Mn2YGeC (space group Cmcm, orthorhombic) was studied in r²SCAN+DMFT at 600 K with a fixed double counting, paramagnetic, where its paramagnetic DMFT band gap equals 0.0 eV, its max. local √⟨m_z²⟩ (DMFT) equals 2.34 Bohr magnetons and its largest long-time local moment (z component, paramagnetic DMFT) equals 1.32 Bohr magnetons.
RuNbSi (space group Ima2, orthorhombic) was studied in PBEsol+DMFT at 600 K with a fixed double counting, paramagnetic, where its paramagnetic DMFT band gap equals 0.0 eV, its DMFT mass enhancement 1/Z equals 1.15, its γ_DMFT per f.u. equals 5.2 mJ/(mol K²), its DMFT local moment μ_loc (instantaneous) equals 1.741 Bohr magnetons and its local magnetic moment at long times in dynamical mean-field theory equals 0.19 Bohr magnetons. When RuNbSi (Ima2) is measured, the band gap is 0 eV (TiFeSi type, oI36, a metal, no gap).
Within PBEsol+DMFT at 600 K with a fixed double counting, paramagnetic, Ga4Cr (space group Im-3m, cubic) is found to have a paramagnetic DMFT band gap of 0.0 eV, a DMFT mass enhancement 1/Z of 1.25, a γ_DMFT per f.u. of 1.4 mJ/(mol K²), a DMFT local moment μ_loc (instantaneous) of 1.94 Bohr magnetons and a local magnetic moment at long times in dynamical mean-field theory of 0.14 Bohr magnetons.
Within PBEsol+DMFT at 600 K with a fixed double counting, paramagnetic, GaCoMg (space group Cmcm, orthorhombic) (double counting: fixed, bands: pbesol, kelvin: 600) is found to have a paramagnetic DMFT band gap of 0.0 eV, a DMFT mass enhancement 1/Z of 1.96, a γ_DMFT per f.u. of 21.8 mJ/(mol K²), a largest long-time local moment (z component, paramagnetic DMFT) of 0.55 Bohr magnetons and a max. local √⟨m_z²⟩ (DMFT) of 1.45 Bohr magnetons.
Mn20W3C6 (space group R-3m, rhombohedral) was studied in r²SCAN+DMFT at 600 K with a fixed double counting, paramagnetic, where its paramagnetic DMFT band gap equals 0.0 eV, its max. local √⟨m_z²⟩ (DMFT) equals 2.32 Bohr magnetons and its largest long-time local moment (z component, paramagnetic DMFT) equals 1.20 Bohr magnetons.
Within PBEsol+DMFT at 600 K with a fixed double counting, paramagnetic, Mn3Si (trimanganese silicide) (space group I4/mmm, tetragonal) is found to have a paramagnetic DMFT band gap of 0.0 eV, a max. local √⟨m_z²⟩ (DMFT) of 2.73 Bohr magnetons and a largest long-time local moment (z component, paramagnetic DMFT) of 2.15 Bohr magnetons. As measured, Mn3Si (Fm-3m) has a band gap of 0 eV (metallic, no gap).
Within PBEsol+DMFT at 600 K with a fixed double counting, paramagnetic, Zr2MoIn (space group Fm-3m) (double counting: fixed, bands: pbesol, kelvin: 600) is found to have a paramagnetic DMFT band gap of 0.0 eV, a DMFT mass enhancement 1/Z of 1.02, a γ_DMFT per f.u. of 6.1 mJ/(mol K²), a local magnetic moment at long times in dynamical mean-field theory of 0.02 Bohr magnetons and a DMFT local moment μ_loc (instantaneous) of 1.624 Bohr magnetons.
Within r²SCAN+DMFT at 600 K with a fixed double counting, paramagnetic, AlMn2C (space group P63/mmc, hexagonal) is found to have a paramagnetic DMFT band gap of 0.0 eV and a max. local √⟨m_z²⟩ (DMFT) of 2.24 Bohr magnetons.
SnGaNi6 (space group P4/mmm, tetragonal) was studied in r²SCAN+DMFT at 600 K with a fixed double counting, paramagnetic, where its paramagnetic DMFT band gap equals 0.0 eV and its largest long-time local moment (z component, paramagnetic DMFT) equals 0.20 Bohr magnetons.
Within r²SCAN+DMFT at 600 K with a fixed double counting, paramagnetic, YMn6Sn6 (Y166) (space group P6/mmm, hexagonal) is found to have a paramagnetic DMFT band gap of 0.0 eV, a max. local √⟨m_z²⟩ (DMFT) of 3.33 Bohr magnetons and a largest long-time local moment (z component, paramagnetic DMFT) of 3.04 Bohr magnetons.
Ga4Co3Mn (space group I4/mmm, tetragonal) (double counting: fixed, bands: pbesol, kelvin: 600) was studied in PBEsol+DMFT at 600 K with a fixed double counting, paramagnetic, where its paramagnetic DMFT band gap equals 0.0 eV, its DMFT mass enhancement 1/Z equals 2.22, its γ_DMFT per f.u. equals 44.2 mJ/(mol K²), its largest long-time local moment (z component, paramagnetic DMFT) equals 1.49 Bohr magnetons and its max. local √⟨m_z²⟩ (DMFT) equals 2.39 Bohr magnetons.
Within PBEsol+DMFT at 600 K with a fixed double counting, paramagnetic, PbCo6Gd12 (space group Im-3, cubic) is found to have a paramagnetic DMFT band gap of 0.0 eV, a DMFT mass enhancement 1/Z of 1.17, a γ_DMFT per f.u. of 20.0 mJ/(mol K²), a max. local √⟨m_z²⟩ (DMFT) of 1.43 Bohr magnetons and a largest long-time local moment (z component, paramagnetic DMFT) of 0.14 Bohr magnetons.
TiNb2C2 (space group C2/c) was studied in r²SCAN+DMFT at 600 K with a fixed double counting, paramagnetic, where its paramagnetic DMFT band gap equals 0.0 eV, its DMFT mass enhancement 1/Z equals 1.10, its γ_DMFT per f.u. equals 8.8 mJ/(mol K²), its max. local √⟨m_z²⟩ (DMFT) equals 1.69 Bohr magnetons and its largest long-time local moment (z component, paramagnetic DMFT) equals 0.10 Bohr magnetons.
Within PBEsol+DMFT at 600 K with a fixed double counting, paramagnetic, Mn2SiB2 (space group Cmmm, orthorhombic) is found to have a paramagnetic DMFT band gap of 0.0 eV, a DMFT mass enhancement 1/Z of 2.67, a γ_DMFT per f.u. of 47.0 mJ/(mol K²), a max. local √⟨m_z²⟩ (DMFT) of 2.10 Bohr magnetons and a local magnetic moment at long times in dynamical mean-field theory of 0.98 Bohr magnetons.
Within PBEsol+DMFT at 600 K with J = 0.4 eV and a fixed double counting, paramagnetic, Heusler Co2TiSn (space group Fm-3m) (j: 0.4, double counting: fixed, bands: pbesol, kelvin: 600) is found to have a paramagnetic DMFT band gap of 0.0 eV, a DMFT mass enhancement 1/Z of 1.59, a γ_DMFT per f.u. of 18.8 mJ/(mol K²), a largest long-time local moment (z component, paramagnetic DMFT) of 0.35 Bohr magnetons and a max. local √⟨m_z²⟩ (DMFT) of 1.55 Bohr magnetons.
Within r²SCAN+DMFT at 600 K with a fixed double counting, paramagnetic, Pt5Co3 (space group Cmmm, orthorhombic) is found to have a paramagnetic DMFT band gap of 0.0 eV and a max. local √⟨m_z²⟩ (DMFT) of 1.80 Bohr magnetons.
Within r²SCAN+DMFT at 600 K with a fixed double counting, paramagnetic, InV2C (space group P63/mmc, hexagonal) is found to have a paramagnetic DMFT band gap of 0.0 eV, a DMFT mass enhancement 1/Z of 1.20, a γ_DMFT per f.u. of 6.6 mJ/(mol K²), a max. local √⟨m_z²⟩ (DMFT) of 1.80 Bohr magnetons and a largest long-time local moment (z component, paramagnetic DMFT) of 0.20 Bohr magnetons.
AlNbHf2 (space group Cmcm, orthorhombic) was studied in PBEsol+DMFT at 600 K with a fixed double counting, paramagnetic, where its paramagnetic DMFT band gap equals 0.0 eV, its DMFT mass enhancement 1/Z equals 1.06, its γ_DMFT per f.u. equals 7.0 mJ/(mol K²), its max. local √⟨m_z²⟩ (DMFT) equals 1.73 Bohr magnetons and its largest long-time local moment (z component, paramagnetic DMFT) equals 0.17 Bohr magnetons.
Within PBEsol+DMFT at 600 K with a fixed double counting, paramagnetic, Ga3CuNi4 (space group P4/mmm, tetragonal) is found to have a paramagnetic DMFT band gap of 0.0 eV, a DMFT mass enhancement 1/Z of 1.32, a γ_DMFT per f.u. of 14.8 mJ/(mol K²), a max. local √⟨m_z²⟩ (DMFT) of 0.97 Bohr magnetons and a largest long-time local moment (z component, paramagnetic DMFT) of 0.06 Bohr magnetons.
Within r²SCAN+DMFT at 600 K with a fixed double counting, paramagnetic, GaNi5As (space group P4/mmm, tetragonal) is found to have a paramagnetic DMFT band gap of 0.0 eV, a DMFT mass enhancement 1/Z of 1.33, a γ_DMFT per f.u. of 3.3 mJ/(mol K²), a max. local √⟨m_z²⟩ (DMFT) of 0.99 Bohr magnetons and a largest long-time local moment (z component, paramagnetic DMFT) of 0.04 Bohr magnetons.
Within r²SCAN+DMFT at 600 K with a fixed double counting, paramagnetic, Cr2Ti4Ge5 (space group Ibam, orthorhombic) (double counting: fixed, bands: r2scan, kelvin: 600) is found to have a paramagnetic DMFT band gap of 0.0 eV, a DMFT mass enhancement 1/Z of 1.27, a γ_DMFT per f.u. of 22.2 mJ/(mol K²), a largest long-time local moment (z component, paramagnetic DMFT) of 0.36 Bohr magnetons and a max. local √⟨m_z²⟩ (DMFT) of 1.96 Bohr magnetons.
Within r²SCAN+DMFT at 600 K with a fixed double counting, paramagnetic, AlPtTi (space group P63/mmc, hexagonal) is found to have a paramagnetic DMFT band gap of 0.0 eV, a DMFT mass enhancement 1/Z of 1.23, a DMFT local moment μ_loc (instantaneous) of 1.597 Bohr magnetons and a local magnetic moment at long times in dynamical mean-field theory of 0.23 Bohr magnetons.
Within r²SCAN+DMFT at 600 K with a fixed double counting, paramagnetic, InNbHfC (space group P63mc, hexagonal) (double counting: fixed, bands: r2scan, kelvin: 600) is found to have a paramagnetic DMFT band gap of 0.0 eV, a DMFT mass enhancement 1/Z of 1.05, a γ_DMFT per f.u. of 2.7 mJ/(mol K²), a largest long-time local moment (z component, paramagnetic DMFT) of 0.08 Bohr magnetons and a max. local √⟨m_z²⟩ (DMFT) of 1.69 Bohr magnetons.
Within r²SCAN+DMFT at 600 K with a fixed double counting, paramagnetic, Ni3ZrP2 (space group C2/m, monoclinic) (double counting: fixed, bands: r2scan, kelvin: 600) is found to have a paramagnetic DMFT band gap of 0.0 eV and a DMFT mass enhancement 1/Z of 1.17.
MoV3O6 (space group R3, rhombohedral) (double counting: fixed, bands: r2scan, kelvin: 600) was studied in r²SCAN+DMFT at 600 K with a fixed double counting, paramagnetic, where its paramagnetic DMFT band gap equals 0.0 eV, its largest long-time local moment (z component, paramagnetic DMFT) equals 1.86 Bohr magnetons and its max. local √⟨m_z²⟩ (DMFT) equals 2.27 Bohr magnetons.
Within r²SCAN+DMFT at 600 K with a fixed double counting, paramagnetic, V3GeC2 (space group P63/mmc) (double counting: fixed, bands: r2scan, kelvin: 600) is found to have a paramagnetic DMFT band gap of 0.0 eV and a DMFT mass enhancement 1/Z of 1.23.
Within r²SCAN+DMFT at 600 K with a fixed double counting, paramagnetic, Ti6AuIn (space group Pm-3) is found to have a paramagnetic DMFT band gap of 0.0 eV, a DMFT mass enhancement 1/Z of 1.21, a γ_DMFT per f.u. of 26.3 mJ/(mol K²), a DMFT local moment μ_loc (instantaneous) of 1.631 Bohr magnetons and a local magnetic moment at long times in dynamical mean-field theory of 0.16 Bohr magnetons.
RbV5Se8 (space group C2/m) was studied in PBEsol+DMFT at 600 K with a fixed double counting, paramagnetic, where its paramagnetic DMFT band gap equals 0.0 eV, its DMFT mass enhancement 1/Z equals 4.06, its γ_DMFT per f.u. equals 249.3 mJ/(mol K²), its DMFT local moment μ_loc (instantaneous) equals 2.404 Bohr magnetons and its local magnetic moment at long times in dynamical mean-field theory equals 1.82 Bohr magnetons.
CuCoLa3 (space group P-1, triclinic) was studied in PBEsol+DMFT at 600 K with a fixed double counting, paramagnetic, where its paramagnetic DMFT band gap equals 0.0 eV, its DMFT mass enhancement 1/Z equals 1.10, its γ_DMFT per f.u. equals 12.4 mJ/(mol K²), its max. local √⟨m_z²⟩ (DMFT) equals 1.43 Bohr magnetons and its largest long-time local moment (z component, paramagnetic DMFT) equals 0.10 Bohr magnetons.
Within r²SCAN+DMFT at 600 K with a fixed double counting, paramagnetic, Zn4CoNd (space group P-6m2, hexagonal) (remark: 4f levels left out; 4f moments left out) is found to have a paramagnetic DMFT band gap of 0.0 eV, a DMFT mass enhancement 1/Z of 1.30, a γ_DMFT per f.u. of 12.4 mJ/(mol K²), a max. local √⟨m_z²⟩ (DMFT) of 1.38 Bohr magnetons and a largest long-time local moment (z component, paramagnetic DMFT) of 0.34 Bohr magnetons.
Within PBEsol+DMFT at 600 K with no U on the anions, paramagnetic, Ni3CuO6 (space group Cmmm, orthorhombic) (double counting: following, bands: pbesol, kelvin: 600) is found to have a paramagnetic DMFT band gap of 0.0 eV, a largest long-time local moment (z component, paramagnetic DMFT) of 0.08 Bohr magnetons and a max. local √⟨m_z²⟩ (DMFT) of 1.24 Bohr magnetons.
YCo2Zn10 (space group Fmmm) was studied in r²SCAN+DMFT at 600 K with a fixed double counting, paramagnetic, where its paramagnetic DMFT band gap equals 0.0 eV.